Calculated properties

When a Si-on-C antisite adjacent to an O-on-C substitution in 4H-silicon carbide (P63mc, #186) (4H polytype, charge 0, on the C site with 4 Si at 1.89 Å, atom: C with 4 Si at 1.91 to 1.92 Å, 3.1 Å from the defect) is calculated with PBEsol ΔSCF on r2SCAN geometries (remark: such values missed their lab check), the C 1s binding energy shift with respect to the corresponding site in the pristine bulk is 0.33 eV and the C 1s core-level binding energy shift relative to the average over C sites in the perfect crystal is 0.30 eV.
When a C atom (in C8H20N2Si; bonded to 2 H, N and C; one of 4 alike) of reacted SiH2(NEt2)2 (split into C8H20N2Si (on Ir) and 2 × H (on Ir)) on clean Ir(111) (coverage 0.63 per nm²) is calculated with PBEsol ΔSCF on r2SCAN+rVV10 geometries (remark: not checked against measurements; other products may be lower; a charge-transfer final state, so the main line may lie higher), the core-level C 1s binding-energy shift (relative to C bonded to 2 H, N and C in gaseous SiH2(NEt2)2, after adding the adsorbate-free surface's work function) is 0.25 eV.
We ran HSE06 ΔSCF on r2SCAN+rVV10 geometries on a C atom (bonded to H and 2 C; C-C 1.41 to 1.42 Å) of intact adsorbed Pt(MeCp)Me3 on a-InGaZnO4 with OH coverage of 6.9 nm⁻² (coverage 0.86 per nm²) (remark: not checked against measurements; one small patch, and a learned potential made the glass; the surface is metastable, as it has a lower form; partly dissociated, with a bond stretched by over 18%; a bond of the surface opens) and found that its core-level C 1s binding-energy shift (relative to C bonded to H, 2 C and Pt in gaseous Pt(MeCp)Me3, 1.41, 1.43 and 2.33 Å from its heavy neighbours) is -1.27 eV.
When a C atom (bonded to 2 O and C) of intact adsorbed tBuCOOH on clean Co(0001) (coverage 1.19 per nm²) is calculated with RPBE ΔSCF on r2SCAN+rVV10 geometries (remark: not checked against measurements), the core-level C 1s binding-energy shift (relative to C bonded to 2 O and C in gaseous tBuCOOH, after adding the adsorbate-free surface's work function) is -2.35 eV.
When a C atom (bonded to O and 2 C, and to Ta of the surface; one of 2 alike) of intact adsorbed hexafluoroacetylacetone (enol) on clean Ta(110) (coverage 0.81 per nm²) is calculated with r2SCAN ΔSCF on r2SCAN+rVV10 geometries (remark: not checked against measurements), the core-level C 1s binding-energy shift (relative to C bonded to O and 2 C in gaseous Hhfac, a mean over 2 such atoms, after adding the adsorbate-free surface's work function) is -3.63 eV, the initial-state part of the C 1s shift (relative to C bonded to O and 2 C in gaseous Hhfac, a mean over 2 such atoms, after adding the adsorbate-free surface's work function) is -0.68 eV and the final-state (screening) part of the C 1s shift (relative to C bonded to O and 2 C in gaseous Hhfac, a mean over 2 such atoms, after adding the adsorbate-free surface's work function) is -2.95 eV.
When a C atom (bonded to 3 H and C) of intact adsorbed acetic acid on pristine surface of amorphous Al2O3 (coverage 0.90 per nm²) is calculated with PBEsol ΔSCF on r2SCAN+rVV10 geometries (remark: not checked against measurements; one small patch, and a learned potential made the glass; at best metastable, as a reacted form is lower), the C 1s BE shift (reference: C attached to C and 3 H in AcOH vapor) is 0.28 eV.
We ran r2SCAN ΔSCF on r2SCAN+rVV10 geometries on a C atom (in a molecule with no bond to the surface; bonded to 3 H and N; one of 8 alike) of intact adsorbed Zr(NMe2)4 on TMS-functionalized α-cristobalite SiO2(101) with 2.4 O-TMS and 2.4 OH per nm² (coverage 0.61 per nm²) (remark: not checked against measurements; one of several forms of this termination) and found that its ΔBE C 1s vs. isolated Zr(NMe2)4 molecule (C bonded to 3 H and N, 8-atom average) is -0.80 eV, its initial-state part of the C 1s shift (relative to C bonded to 3 H and N in gaseous Zr(NMe2)4, a mean over 8 such atoms) is -0.24 eV and its ΔE_FS(C 1s) relative to C bonded to 3 H and N in gaseous Zr(NMe2)4, averaged over 8 such atoms is -0.56 eV.
We ran PBEsol ΔSCF on r2SCAN+rVV10 geometries on a C atom (bonded to 2 H, N and C; one of 6 alike) of intact adsorbed Ta(NtBu)(NEt2)3 on β-Si3N4 (0001) surface without adsorbates (coverage 0.67 per nm²) (remark: not checked against measurements; the surface is metastable, as it has a lower form) and found that its core-level C 1s binding-energy shift (relative to C bonded to 2 H, N and C in gaseous Ta(NtBu)(NEt2)3, a mean over 6 such atoms) is 0.84 eV.
When a C atom (bonded to 4 C; one of 2 alike) of intact adsorbed 2,2,6,6-tetramethyl-3,5-heptanedione (enol) on O(2×2)/Ru(0001) surface with hcp-site O at 1/4 ML coverage (coverage 0.57 per nm²) is calculated with r2SCAN ΔSCF on r2SCAN+rVV10 geometries (remark: not checked against measurements), the core-level C 1s binding-energy shift (relative to C bonded to 4 C in gaseous Hthd, a mean over 2 such atoms, after adding the adsorbate-free surface's work function) is -0.10 eV, the initial-state part of the C 1s shift (relative to C bonded to 4 C in gaseous Hthd, a mean over 2 such atoms, after adding the adsorbate-free surface's work function) is 1.28 eV and the final-state (screening) part of the C 1s shift (relative to C bonded to 4 C in gaseous Hthd, a mean over 2 such atoms, after adding the adsorbate-free surface's work function) is -1.38 eV.
When a C atom (bonded to 2 O and C, and to N of the surface) of intact adsorbed EtCOOH on clean, distorted cubic TaN(100) surface (coverage 0.65 per nm²) is calculated with r2SCAN ΔSCF on r2SCAN+rVV10 geometries (remark: not checked against measurements; the thin slab distorts; the surface is metastable, as it has a lower form; the slab is probably too thin, so it may be 0.4 eV off; at best metastable, as a reacted form is lower), the C 1s core-level shift vs. C bonded to 2 O and C in gaseous propanoic acid (adsorbate-free surface work function added) is -2.75 eV, the initial-state part of the C 1s shift (relative to C bonded to 2 O and C in gaseous EtCOOH, after adding the adsorbate-free surface's work function) is 0.56 eV and the final-state (screening) part of the C 1s shift (relative to C bonded to 2 O and C in gaseous EtCOOH, after adding the adsorbate-free surface's work function) is -3.31 eV.
We ran r2SCAN ΔSCF on r2SCAN+rVV10 geometries on a C atom (in C4H10Al; bonded to 3 H and C; one of 2 alike) of reacted AlEt3 (split into C4H10Al (on Hf and O) and C2H5 (on Hf)) on bare monoclinic HfO2(001) (coverage 0.95 per nm²) (remark: not checked against measurements; the surface is metastable, as it has a lower form; other products may be lower) and found that its ΔBE(C 1s) vs. C bonded to 3 H and C in AlEt3(g) is -0.62 eV, its initial-state C 1s CLS vs. C bonded to 3 H and C in gas-phase AlEt3 is 0.44 eV and its screening-induced part of the C 1s core-level shift relative to the C bonded to 3 H and C in free Al(C2H5)3 molecules is -1.06 eV.
We ran PBEsol ΔSCF on r2SCAN+rVV10 geometries on a C atom (bonded to 2 H, C and S) of intact adsorbed EtSH on AlN(0001), with three F for every four top Al atoms (coverage 1.00 per nm²) (remark: not checked against measurements; the slab has an unscreened polarization field; a bond of the surface opens) and found that its C 1s binding energy shift referenced to C bonded to 2 H, C and S in gaseous ethanethiol is 0.25 eV.
When a C atom (in C5HF6O2, which has no bond to the surface; bonded to O and 2 C; one of 2 alike) of reacted hexafluoroacetylacetone (enol) (split into C5HF6O2 (with no bond to the surface) and H (on N)) on a-Si2N2O with 1.7 NH2/nm², 3.4 OH/nm² and 3.4 NH/nm² (coverage 0.85 per nm²) is calculated with PBEsol ΔSCF on r2SCAN+rVV10 geometries (remark: not checked against measurements; one small patch, and a learned potential made the glass; the surface is metastable, as it has a lower form; other products may be lower), the core-level C 1s binding-energy shift (relative to C bonded to O and 2 C in gaseous Hhfac, a mean over 2 such atoms) is -2.68 eV.
We ran PBEsol ΔSCF on r2SCAN+rVV10 geometries on a C atom (in C6H14O3V; bonded to 3 H and C; one of 4 alike) of the adsorbed product of the step Si-H* + VO(OiPr)3 → Si-VO(OiPr)2* + iPrOH on Si(100)-(2×1), with one H on each dimer atom (coverage 0.85 per nm²) (remark: not checked against measurements; the product may have lower forms) and found that its core-level C 1s binding-energy shift (relative to C bonded to 3 H and C in gaseous VO(OiPr)3) is -0.57 eV.
We ran r2SCAN ΔSCF on r2SCAN+rVV10 geometries on a C atom (in C2H6N; bonded to 3 H and N; one of 2 alike) of reacted Ta(NMe2)5 (split into C8H24N4Ta (on Co and Si) and C2H6N (on Si)) on Si-terminated bare CoSi2(111) surface (outermost trilayer Si-Co-Si) (coverage 0.91 per nm²) (remark: not checked against measurements; other products may be lower) and found that its C 1s BE shift (adsorbate-free surface WF added, ref. C bonded to 3 H and N in PDMAT gas) is -0.15 eV.
We ran r2SCAN ΔSCF on r2SCAN+rVV10 geometries on a C atom (in CH3; bonded to 3 H, and to 2 Rh of the surface) of the adsorbed product of the step AlMe3 → AlMe2* + Me* on bare Rh(111) (coverage 1.01 per nm²) (remark: not checked against measurements; the product may have lower forms) and found that its ΔBE(C 1s) vs. C bonded to 3 H and Al in AlMe3(g) (adsorbate-free surface work function added) is -0.47 eV, its initial-state part of the C 1s shift (relative to C bonded to 3 H and Al in gaseous AlMe3, after adding the adsorbate-free surface's work function) is 2.85 eV and its final-state (screening) part of the C 1s shift (relative to C bonded to 3 H and Al in gaseous AlMe3, after adding the adsorbate-free surface's work function) is -3.32 eV.